GGA-PBEsol run on Ta₃Hf₃BC₅ [Cm], tantalum-site titanium (Ti_Ta) (next to 1 B and 5 C), with 16.7% titanium finished: lattice constant a = 13.95 Å, lattice constant b = 3.200 Å, lattice constant c = 6.421 Å, mean distance from the doped site to its 6 nearest neighbours = 2.232 Å, change in volume per atom = -0.539 %
GGA-PBE run on anti-CdI2-type Ti2O [P-3m1], V substituting for Ti, 12.5% V finished: lattice constant a = 2.958 Å, lattice constant c = 4.796 Å, mean distance from the doped site to its 3 nearest neighbours = 2.143 Å, change in volume per atom = -1.770 %
PBE+D3(BJ) run on MoNbSe₂Te₂ [P6̄m2], niobium-site vanadium, with 11.1% vanadium finished: lattice constant a = 3.480 Å, lattice constant c = 12.67 Å, mean distance from the doped site to its 6 nearest neighbours = 2.529 Å, change in volume per atom = -0.348 %
PBE+D3(BJ) run on MoSTe [P3m1] finished: lattice constant a = 3.318 Å, lattice constant c = 25.70 Å
GGA-PBEsol run on Zn₃S₂Se [P3m1] finished: lattice constant a = 3.851 Å, lattice constant c = 9.441 Å, density = 4.647 g/cm³, mean distance to the nearest neighbour = 2.335 Å, shortest distance between two atoms = 2.312 Å
GGA-PBE run on Ti₄Hf₄Si₅ [Cmmm], silicon-site arsenic (As_Si) (site 2 of 4), 1 in every 10 substituted finished: lattice constant a = 8.084 Å, lattice constant b = 8.767 Å, lattice constant c = 6.778 Å, mean distance from the doped site to its 8 nearest neighbours = 2.696 Å, change in volume per atom = 0.192 %
GGA-PBEsol run on Ge₆Si [P1] finished: lattice constant a = 3.999 Å, lattice constant b = 6.912 Å, lattice constant c = 11.96 Å
r²SCAN run on NiCoSi₄ [P4/mmm] finished: lattice constant a = 3.771 Å, lattice constant c = 5.330 Å